Calculated properties

At the r²SCAN level, single hydrogen atom at an oxygen vacancy site in amorphous In-Ga-Mg oxide, cation ratio In:Ga:Mg = 1:1:1 (Mg–H–In bridge in charge state -1, Mg–H 1.88 Å, H–In 1.95 Å, min. H···O separation 2.38 Å) (remark: a learned potential made the glass; this method's wavenumbers just missed their lab check) shows a highest harmonic vibrational frequency of H of 1482 cm^-1 and a net charge on H by Bader partitioning of -0.65 e.

According to r²SCAN, interstitial H in amorphous Ga-Sn-Zn oxide (Ga:Sn:Zn = 1:2:4) (charge -1, with H bonded to Sn at 1.73 Å, Sn at 2.27 Å, and 2.22 Å from the nearest O) (remark: a learned potential made the glass; this method's wavenumbers just missed their lab check) has a highest harmonic vibrational frequency of H of 1841 cm^-1 and a net charge on H by Bader partitioning of -0.40 e.

According to r²SCAN, an H-occupied O vacancy in amorphous In-Sb oxide with In:Sb = 5:1 (H attached to In (1.74 Å) and a second In (1.88 Å), 2.67 Å from the closest O, charge state q = -1) (remark: a learned potential made the glass; this method's wavenumbers just missed their lab check) has a highest harmonic vibrational frequency of H of 1989 cm^-1 and a net charge on H by Bader partitioning of -0.42 e.

At the r²SCAN level, H interstitial in amorphous In-Mg-O (In:Mg = 5:1) (In–H–Mg bridge in charge state -1, In–H 1.74 Å, H–Mg 1.90 Å, min. H···O separation 2.34 Å) (remark: a learned potential made the glass; this method's wavenumbers just missed their lab check) shows a highest harmonic vibrational frequency of H of 1935 cm^-1 and a net charge on H by Bader partitioning of -0.49 e.

At the r²SCAN level, an O vacancy holding one H in amorphous In-Zn oxide (In:Zn = 1:5) (charge -1, with H bonded to Zn at 1.76 Å, Zn at 1.78 Å, Zn at 2.12 Å, and 2.55 Å from the nearest O) (remark: a learned potential made the glass; this method's wavenumbers just missed their lab check) shows a highest harmonic vibrational frequency of H of 1205 cm^-1 and a net charge on H by Bader partitioning of -0.48 e.

According to r²SCAN, an H-occupied O vacancy in amorphous In-Si oxide with In:Si = 14:1 (H attached to In (1.89 Å) and a second In (1.96 Å), 2.55 Å from the closest O, charge state q = +1) (remark: a learned potential made the glass; this method's wavenumbers just missed their lab check) has a highest harmonic vibrational frequency of H of 1547 cm^-1 and a net charge on H by Bader partitioning of -0.47 e.

According to r²SCAN, H interstitial in amorphous In-Al-O (In:Al = 2:1) (H attached to In (1.88 Å) and a second In (2.05 Å), 2.54 Å from the closest O, charge state q = -1) (remark: a learned potential made the glass; this method's wavenumbers just missed their lab check) has a highest harmonic vibrational frequency of H of 1284 cm^-1 and a net charge on H by Bader partitioning of -0.45 e.

According to r²SCAN, an H-occupied O vacancy in amorphous Sn-Zn oxide with Sn:Zn = 2:1 (H attached to Zn (1.61 Å) and a second Zn (1.70 Å), 2.63 Å from the closest O, charge state q = -1) (remark: a learned potential made the glass; this method's wavenumbers just missed their lab check) has a highest harmonic vibrational frequency of H of 1796 cm^-1 and a net charge on H by Bader partitioning of -0.43 e.

At the r²SCAN level, H interstitial in amorphous In-Si-O (In:Si = 5:1) (-1 charge state, H–In bond length 1.70 Å, shortest H···O distance 2.50 Å) (remark: a learned potential made the glass; this method's wavenumbers just missed their lab check) shows a highest harmonic vibrational frequency of H of 1914 cm^-1 and a net charge on H by Bader partitioning of -0.34 e.

At the r²SCAN level, interstitial H in amorphous In-Al-Zn oxide (In:Al:Zn = 3:1:2) (charge -1, with H bonded to In at 1.73 Å, Zn at 1.94 Å, and 2.28 Å from the nearest O) (remark: a learned potential made the glass; this method's wavenumbers just missed their lab check) shows a highest harmonic vibrational frequency of H of 1769 cm^-1 and a net charge on H by Bader partitioning of -0.39 e.

According to r²SCAN, hydrogen interstitial in a-In2O3 (H attached to In (1.84 Å) and a second In (2.00 Å), 2.50 Å from the closest O, charge state q = -1) (remark: a learned potential made the glass; this method's wavenumbers just missed their lab check) has a highest harmonic vibrational frequency of H of 1533 cm^-1 and a net charge on H by Bader partitioning of -0.44 e.